{"compound": "clean Y₂O₃(111) surface of the bixbyite phase", "system": "reaction Y(OCH3)2* + CH3OH(g) → Y(OCH3)3* + H* (on O) at a top Y atom (originally bonded to 5 O), 1.94 nm² cell", "method": "ωB97M-V//r²SCAN+rVV10", "remark": "not checked against measurements", "reaction energy ΔE for taking up the ligand [eV]": -2.04}
{"compound": "a-InGaO (In:Ga = 1:1)", "system": "In atom (with a share of the trapped electrons; neighbours O at 2.09, 2.11 and 2.14 Å; nearest metal In at 2.76 Å; 1.99 Å from the defect) at an O vacancy with one H 3.4 Å away (charge -1; as H on metal; the missing O was bonded to 3 In and 1 Ga; the metals nearest to the vacant site are In at 1.5 Å, In at 2.0 Å, Ga at 2.2 Å, In at 3.3 Å and Ga at 3.6 Å)", "method": "r²SCAN ΔSCF", "remark": "not checked against measurements; a learned potential made the glass; metals trap two of the electrons, and in HSE06 such forms are almost never as stable as charge +1; without the cell's charged background, about 0.2 eV higher per unit of positive charge", "In 3d XPS binding energy shift vs. the mean over In atoms in the defect-free film [eV]": -0.27}
{"compound": "an extra Zr atom in amorphous Ni60Nb40", "system": "relaxed from the largest voids, mean over sites", "method": "PBEsol on r²SCAN geometries", "remark": "the same calculation in r2SCAN missed its lab check; a learned potential made the glass; other atoms move most in some hops; single hops understate the barrier to diffusion", "smallest single-jump activation barrier [eV]": 1.56}
{"compound": "a-InZnO (In:Zn = 5:1)", "system": "O atom (bonded to 4 In at 2.10 to 2.29 Å), defect-free, quenched sample 4", "method": "r2SCAN meta-GGA", "remark": "such values missed their lab check; a learned potential made the glass", "oxygen-17 quadrupolar coupling C_Q [MHz]": 3.34, "quadrupolar asymmetry": 0.32}
{"compound": "a-C:H (36 at.% H, C₉₆H₅₄)", "system": "reaction C-C + HBr → C-Br + H-C of one molecule with one C-C bond, at one 1.58 Å bond picked as typical, with the attacked C bonded to 2 H and 2 C, and the leaving C to 1 H and 3 C at angles of 101°, 106° and 113° to the bond", "method": "PBE0-D3(BJ) on r²SCAN+rVV10 geometries", "remark": "the glass is a bond-switching model", "calculated Eg(Γ) before the molecule arrives [eV]": 4.30, "calculated Γ-point electronic gap of the cell in the initial state (molecule in place, not yet reacted) [eV]": 4.31, "calculated band gap Eg of the simulation cell (Γ point, product) [eV]": 4.16}
{"compound": "Si at the Σ13(510)[001] symmetric tilt GB in bcc W", "system": "interstitial, 3.91 solute atoms per nm²", "method": "PBEsol + spin-orbit coupling + Landauer transport", "remark": "the same calculation in r2SCAN missed its lab check on pure metals' clean boundaries; may not be converged", "excess specific resistance relative to the clean boundary [fΩ m²]": 0.584, "resistance-area product [fΩ m²]": 1.53, "electron reflection coefficient R (mean) [%]": 55.4, "G/A (Landauer) [×10¹⁵ S/m²]": 0.3630}
{"compound": "the aqueous equilibrium [Ge(OH)4] + C7H6O3 ⇌ [Ge(C7H5O3)(OH)3(H2O)]", "system": "ligand, in any protonation state: salicylate", "method": "PBE0-D3(BJ)/SMD//B3LYP-D4 with no outer waters", "remark": "not checked against measurements, and ωB97M-V/SMD's mean absolute error on binding constants is 9.3 log units", "log K value for the reaction at 25 °C": -5.8}
{"compound": "α-cristobalite SiO₂(101) at a hydroxyl coverage of 4.9 nm⁻² (one OH per silanol Si)", "system": "reaction O-AlMe(OH)* + H2O → O-Al(OH)2* + CH4 (co-reactant's ligand exchange; following O-H* + AlMe3 → O-AlMe2* + CH4 and then O-AlMe2* + H2O → O-AlMe(OH)* + CH4; the grafted Al is bonded to one O and one OH of the surface), 1.63 nm² cell", "method": "RPBE//r²SCAN+rVV10", "remark": "not checked against measurements", "ΔE_rxn (separated reactants → separated products) [eV]": -1.24, "ΔE from infinitely separated reactants to infinitely separated products for the best of the sites tested [eV]": -1.40, "reaction energy from isolated reactants to adsorbed products (before desorption) [eV]": -1.15, "E_des of the gas-phase product [eV]": -0.09}
{"compound": "hydrogen interstitial (H_i) in a-In-Sn-Zn-O with In:Sn:Zn = 1:1:1", "system": "150-atom sample no. 3, Fermi level at the conduction band minimum, against ½H2", "method": "r2SCAN meta-GGA", "remark": "a learned potential made the glass; not checked against measurements; the trap may ionise in a larger cell; includes a lasting rearrangement of the glass", "defect formation energy at the lowest-energy site (q = -1, OH beside two trapped electrons) [eV]": -0.09}
{"compound": "β-silicon nitride", "system": "Se dopant on a N site (Se_N), charge -2, spin 1/2, on the N site with 3 Si at a mean 1.74 Å, about C1 symmetry, nucleus: Si with 3 N at 1.79 to 1.86 Å, 1 Se at 2.36 Å and 1 Si at 2.45 Å, 2.99 Å from the atom with the most spin", "method": "PBEsol on HSE06 geometries", "remark": "this charge is never the stable one; the isotropic part lacks core polarization", "²⁹Si Fermi contact term [MHz]": -129, "axial component b of the ²⁹Si hyperfine tensor (A∥ = a + 2b) [MHz]": -9.15}
{"compound": "baddeleyite (zirconia)", "system": "pair made of a Nb dopant on a Zr site and a Sc dopant on a Zr site (Nb_Zr–Sc_Zr), charge +1, spin 1/2, about C1 symmetry, nucleus: Zr with 7 O at 2.04 to 2.27 Å, 2.18 Å from the atom with the most spin", "method": "r²SCAN on HSE06 geometries", "remark": "a lower, rearranged state exists; the isotropic part is numerically unsure by about 3 MHz; the isotropic part lacks core polarization; in a test radical the isotropic part was over 25% off the all-electron value", "⁹¹Zr isotropic hyperfine coupling constant [MHz]": 9.58}
{"compound": "SnSSe (Se-Sn-S from the bottom) on SnS₂ bilayer in AbC BcA stacking", "system": "sites lettered from the bottom, anions in capitals, strained to a common lattice", "method": "optB86b-vdW", "remark": "not checked against measurements; sensitive to the choice of valence shells", "ΔE relative to AbC AbC stacking [meV per unit cell]": 18.89, "vertical distance between the nearest atomic planes of adjacent layers [Å]": 3.106}
{"compound": "O_i point defect near the interface of a-HfO₂ on a-InGaZnO₄", "system": "3.2 Å into the amorphous HfO2 from interface 2, bonded to 1 Hf + 1 O at charge +2, bonded to 1 Ga + 2 In + 1 Zn at charge -2", "method": "HSE06 hybrid DFT", "remark": "one site in one model; a metastable level; the glass itself may hold the carrier; the defect moves or rebonds away from this site; its depth differs with its charge; this method missed its lab check; includes rebonding", "charge transition level above the a-InGaZnO₄ VBM for +1 → 0, at the fixed geometry of the initial charge state [eV]": 2.92, "ionic relaxation energy in charge state 0 after a vertical transition from charge state +1 [eV]": 2.37, "total mass-weighted displacement, +1/0 [amu^½ Å]": 18.6}
{"compound": "V_Si near the interface of HfO₂ over SiO₂ on Si(001)", "system": "3.0 Å into the Si from interface 1, the upper (001) face of Si against SiO2, at a site bonded to 4 Si", "method": "TASK", "remark": "one site in one model; a nearby site is lower; a lower state of another sort isn't counted; not converged with the cell's size; the same calculation in HSE06 missed its lab check", "thermodynamic charge-state transition energy (-1/-2) from the top of the silicon valence band [eV]": 0.68}
{"compound": "TaN", "space_group": "Fm-3m", "system": "free-standing 3.08 nm thick (100) film, 14 atomic layers", "method": "PBEsol + non-self-consistent spin-orbit coupling on rescaled r²SCAN geometries", "remark": "partly reconstructed from the ideal cut", "g(EF), electronic density of states per atom at the Fermi level [states/(eV atom)]": 0.389}
{"compound": "SiH₃Cl* → SiH₂Cl* + H* on Si-terminated C54-TiSi₂(111) with 5.9 I/nm² preadsorbed", "system": "1.36 nm² cell", "method": "harmonic transition-state theory on r²SCAN+rVV10//rev-vdW-DF2", "remark": "the same calculation in rev-vdW-DF2 missed its lab check on clean surfaces' barriers; the surface itself rearranges; the layer has a lower arrangement that the search missed; the saddle has no imaginary mode on a rigid slab; the layer rearranges into a higher form than its reference, and a lower one may exist", "log₁₀(k_−1/s⁻¹), reverse step, per site with θ = 1 for each reacting adsorbate, T = 300 °C": 9.0}
{"compound": "Pt₂Al₃", "space_group": "P-3m1", "system": "free-standing wire, 1.03 nm across and running along [10-10],, 38 atoms per repeat, as Al22Pt16", "method": "r2SCAN meta-GGA", "remark": "not checked against measurements", "energy ΔE above the bulk crystal at T = 0 K with Pt metal as the reservoir for atoms in excess of stoichiometry [eV/atom]": 0.682, "nominal-area surface energy γ (0 K, excess atoms at the chemical potential of bulk Pt metal) [J m⁻²]": 1.76}
{"compound": "reconstructed, initially unterminated m-HfO₂(001) with S substituting for O (8.5 per nm²)", "system": "recoil ejection of HfS4 from the surface, kick along the outward normal to the group HfS4 as a whole with ligands that it shared with its neighbours, which has 2 Hf-O and 7 S-Hf bonds to the surface and whose Hf lies 1.38 Å below the highest atom, 1.06 nm² cell at 0 K", "method": "PBEsol on r²SCAN geometries", "remark": "not checked against measurements", "energy required to fully detach neutral HfS₄ without re-optimisation of either fragment [eV]": 20.18}
{"compound": "the reaction CH3CH2I* → C2H5* + I* on Ru(0001) precovered with 2.9 tmm per nm²", "system": "1.02 nm² cell, tmm: trimethylenemethane", "method": "RPBE//rev-vdW-DF2", "remark": "it binds differently on the clean surface", "coverage-induced shift of the transition-state energy from its clean-surface value, both relative to the gas phase [eV]": 2.81}
{"compound": "the aqueous cleavage of the Si-N bond of Si(NHSiH3)(NH2)2-NH2 (a cluster model of silicon nitride) by HF with HCl", "system": "3 further explicit waters, etchant at 1 mol/L, its parts already together, associative path", "method": "LC-ωPBE-D3(BJ)/SMD//B3LYP-D4", "remark": "this method missed its lab check; the change with temperature is unreliable; ωB97M-V's Si-N barriers are far below those from measured etch rates", "log10 k (Eyring, per bond, k in s⁻¹, 80 °C, 1 M preassociated etchant)": 7.6}
{"compound": "a single Pd adatom on bare β-Mo2N(001)", "method": "transition-state theory on rev-vdW-DF2", "remark": "the same calculation in r2SCAN+rVV10 missed its lab check on barriers", "surface-diffusion hop rate per path, second-lowest-barrier direction, 25 °C [s⁻¹]": 7.5e-11, "surface-diffusion hop rate per path, second-lowest-barrier direction, 100 °C [s⁻¹]": 2.6e-06, "surface-diffusion hop rate per path, second-lowest-barrier direction, 250 °C [s⁻¹]": 0.37, "surface-diffusion hop rate per path, second-lowest-barrier direction, 400 °C [s⁻¹]": 270}
{"compound": "a-InGaO (In:Ga = 1:5)", "system": "Ga atom (neighbours O at 1.85, 1.87 and 1.89 Å; H at 1.56 Å; nearest metal Ga at 3.05 Å; 1.56 Å from the defect) at an O vacancy holding one H (charge -1; as H on metal; the missing O was bonded to 1 In and 2 Ga; nearest metals Ga at 1.7 Å, In at 1.8 Å, Ga at 2.2 Å, Ga at 3.2 Å and Ga at 3.3 Å)", "method": "r²SCAN ΔSCF", "remark": "not checked against measurements; a learned potential made the glass; metals trap two of the electrons, and in HSE06 such forms are almost never as stable as charge +1; without the cell's charged background, about 0.2 eV higher per unit of positive charge", "Ga 2p XPS binding energy shift vs. the mean over Ga atoms in the defect-free film [eV]": -0.01}
{"compound": "clean CoSi₂(111) surface with Si–Co–Si trilayer termination", "system": "surface Si atom (bonded to 3 Co and 2 Si, and to Cl and W of the adsorbate; level with the adsorbate-free surface's top heavy atom; one of 2 alike) beside intact adsorbed WCl5, coverage 0.91 per nm²", "method": "r²SCAN ΔSCF on r²SCAN+rVV10 geometries", "remark": "its lab check passed, but had no case like this; may be in another magnetic state; at best metastable, as a reacted form is lower", "Si 2p3/2 BE (vs. EF, one-point calibration to experiment) [eV]": 99.24, "Si 2p3/2 binding energy shift relative to the substrate peak [eV]": -0.15, "initial-state contribution to the Si 2p3/2 core-level shift relative to the substrate peak [eV]": 0.27, "Si 2p3/2 final-state shift vs. the substrate line [eV]": -0.42}
{"compound": "dissociation step *CCHCHCC → *CHCHCC + *C on the (110) facet of CoAl terminated by both Al and Co", "method": "optB88-vdW//rev-vdW-DF2", "remark": "not checked against measurements", "reaction energy with each species adsorbed separately [eV]": 0.54}